r²SCAN run on N on O's site in amorphous InGaZnO4 (cooled at 3 K/ps), at an O site originally bonded to Zn at 1.96 Å, Ga at 2.02 Å, In at 2.19 Å, In at 2.26 Å (remark: a learned potential made the glass; not checked against measurements, and a related check on crystals missed; a single hole may be bound too weakly; one site in one model) finished: effective electron correlation energy (U) = -0.16 eV
r²SCAN run on HfZrO4 (space group Pc), interstitial H next to interstitial O, polar orthorhombic phase, Hf and Zr in alternate (001) planes, charge -3, C1 symmetry, local vibrational mode: the 3rd highest of 4 finished: kinetic energy distribution (KED) fraction for the H atom in the defect = 0.89, kinetic energy distribution (KED) fraction for the O atom in the defect = 0.03
r2SCAN+rVV10 run on slab model of the tetragonal HfO₂ (001) surface (P42/nmc, free-standing, 6 cation layers), planes indexed in a 3.6 Å × 3.6 Å × 5.2 Å cell, no surface passivation, after in-plane cell relaxation, using pre-relaxation areas (remark: not checked against measurements; the film left that phase as it relaxed, and what it became depends on the search) finished: mean QTAIM charge of the cations in cation plane 1 from the surface (top and bottom averaged) = 2.60 e, mean QTAIM charge of the cations in cation plane 2 from the surface (top and bottom averaged) = 2.64 e, mean QTAIM charge of the cations in cation plane 3 from the surface (top and bottom averaged) = 2.65 e
RPBE//rev-vdW-DF2 run on CH₃CH₂C* → CH₃CHC* + H* on Co/Si-terminated CoSi(100) finished: forward activation barrier from the adsorbed reactant = 0.73 eV
rev-vdW-DF2 run on single S dopant replacing a host atom 2.1 Å under the Mo(110) surface finished: signed vertical distance of S above the clean slab's top atoms = -1.99 Å, shift of S from its lattice site = 0.35 Å, S–Mo NN distance = 2.38 Å, net Bader charge of S = -0.91 e, greatest distance moved by a host atom = 0.23 Å
rev-vdW-DF2//r2SCAN+rVV10 run on a-SiO₂ with an OH site density of 4.1 sites/nm², pentakis(dimethylamido)tantalum adsorbed on a full inhibitor layer of bis(dimethylamino)dimethylsilane (bound by SiMe2(NMe2)2 + H* → SiC4H12N* + C2H7N; 2.1 per nm²), supercell area of 1.45 nm² (remark: not checked against measurements; one patch of a glass that a learned potential made; the slab has a lower form) finished: energy of molecular adsorption, with negative values meaning bound = -0.76 eV
rev-vdW-DF2//r2SCAN+rVV10 run on Si(100)-(2×1) passivated with one F per dimer atom (two per dimer), etch step (*Si)SiF3 + F(g) → *Si• + SiF4(g) (F• breaking the last Si-Si back bond; once the site has reacted with 2 F2), cell area 1.18 nm² (remark: not checked against measurements; its electronic state is in doubt) finished: reaction energy with products still adsorbed, relative to the separated reactants = -4.88 eV, E_des of the gaseous product = 0.34 eV
harmonic transition-state theory on optB88-vdW//rev-vdW-DF2 run on H transfer from HCOOH* to Me-amd* to form HMe-amd* and HCOO* on Ru(10-11), HMe-amd: N,N'-dimethylacetamidine, Me-amd: N,N'-dimethylacetamidinate (remark: the same calculation in rev-vdW-DF2 missed its lab check on barriers) finished: log10(kf/s⁻¹) at 200 °C, per site at unit coverages = 7.8, log10(kf/s⁻¹) at 300 °C, per site at unit coverages = 8.7, log10(kf/s⁻¹) at 400 °C, per site at unit coverages = 9.3, base-10 logarithm of the per-site reverse rate constant in s⁻¹ at 300 °C and unit coverages = 2.9
ωB97M-V//ωB97X-D3(BJ) run on gaseous CoOI, name: iodooxocobalt (remark: spin-contaminated) finished: I 5p AO contribution to the ionized MO (vertical ionization) = 96 %, r.m.s. radius of the orbital that loses an electron on vertical ionisation = 1.6 Å
HISS + transition-state theory with a kT/h prefactor run on a regular Si-O bond near the interface of HfO2/SiO2 on Si0.75Ge0.25(001) strained to Si, 0.5 Å into the amorphous SiO2 from interface 1, the upper (001) face of Si0.75Ge0.25 against SiO2, total charge 0, reaction: Si-O + NH3 → Si-NH2 + H-O (remark: one path at one site in one model; may include a change elsewhere in the stack; not checked against measurements) finished: lg(kf/s⁻¹), ZPE-corrected, at 125 °C = -25.0, lg(kf/s⁻¹), ZPE-corrected, at 400 °C = -9.3
LAK on r2SCAN geometries run on amorphous oxide of In and Ga in the atomic ratio 1:2, O atom (bonded to 1 In and 2 Ga; 3.31 Å from the defect) at interstitial H (charge +1; as a hydroxyl; nearest metals Ga at 2.5 Å, Ga at 2.6 Å, In at 2.7 Å, Ga at 2.7 Å and In at 2.9 Å) (remark: such values missed their lab check; a learned potential made the glass; includes a lasting rearrangement of the glass) finished: ¹⁷O NMR quadrupolar coupling parameter C_Q = 5.05 MHz
RPBE run on B at the coherent interface of Ir(111) with Ru(0001), one solute atom per 0.77 nm², matched at 1:1 surface cells, rotated by 0°, Ru strained by 0.5% and 0.5% (remark: the same calculation in r2SCAN missed its lab check; an idealized interface, with no sites tried inside the Ru; the conductor would break within itself first) finished: Rice-Wang embrittlement energy per solute atom, signed negative for embrittlers and positive for cohesion enhancers, solute ending up on the Ir fracture surface = -0.89 eV